Crystal	Case	Theory	Remark	Result
vacuum-separated HfO$_{2}$ (010) slab containing 4 cation planes and constructed from the non-centrosymmetric orthorhombic structure (space group Pca2_1)	polar axis c, with 2 × (O replaced by 2 F) on each face per 26 Å² cell	r2SCAN+rVV10	not checked against measurements; it may have no barrier to the lower form; only metastable; the k-mesh can miss a band edge	EA (bulk band edge, higher-vacuum-level surface) 5.09 eV; depth of the bulk conduction band minimum below vacuum on the lower-vacuum-level side 2.78 eV
free-standing (111) slab of monoclinic (P21/c) ZrO$_{2}$ with 2 cation layers	with 4 H2O taken up on each face per 49 Å² cell	one-shot HSE06 on r2SCAN+rVV10 orbitals and geometries	not checked against measurements; sensitive to the arrangement of H; the k-mesh can miss a band edge	E$_{ea}$ relative to the bulk conduction-band edge (mean of both sides) 1.87 eV
a free-standing (110) film of 8 cation layers cut from polar orthorhombic (Pca21) Hf0.5Zr0.5O2	polar axis c, Hf and Zr in alternate planes, at +3% biaxial strain, bare	one-shot HSE06 on r2SCAN+rVV10 orbitals and geometries	not checked against measurements; the k-mesh can miss a band edge	E$_{ea}$ relative to the bulk conduction-band edge (mean of both sides) 1.17 eV
freestanding anatase-phase (I41/amd) TiO$_{2}$ nanosheet with (100) faces and 8 cation layers	at -2% biaxial strain, bare	one-shot HSE06 on r2SCAN+rVV10 orbitals and geometries	not checked against measurements; one-shot gaps come out too wide in this compound; the k-mesh can miss a band edge	E$_{ea}$ relative to the bulk conduction-band edge (mean of both sides) 4.06 eV
freestanding (001)-oriented film of GeO$_{2}$ in the α-PbO$_{2}$ structure (Pbcn, 3 cation layers thick)	indexed on a 4.3 × 5.3 × 4.8 Å cell, bare	r2SCAN+rVV10	not checked against measurements; it may have no barrier to the lower form; only metastable; the k-mesh can miss a band edge	E$_{ea}$ relative to the bulk conduction-band edge (mean of both sides) 5.14 eV
free-standing SnO$_{2}$ in the rutile structure (P42/mnm, (101) slab, thickness = 6 cation layers)	with 1 HCl taken up on each face per 27 Å² cell	one-shot HSE06 on r2SCAN+rVV10 orbitals and geometries	not checked against measurements; sensitive to the arrangement of H; a one-shot gap may be too wide; the k-mesh can miss a band edge	E$_{ea}$ relative to the bulk conduction-band edge (mean of both sides) 6.27 eV